1. cleavage of TaF5* into TaF4* + F* on a TaSi2(10-12) slab terminated by Si and pre-covered by 3.9 N(CH3)2 per nm², surface cell area 1.53 nm²: optB88-vdW//rev-vdW-DF2 (remark: the same calculation in rev-vdW-DF2 missed its lab check on clean surfaces' barriers; the layer rearranges into a higher form than its reference, and a lower one may exist; it binds differently on the clean surface) energy of the transition state less that on the clean surface, both relative to the gas 1.10 eV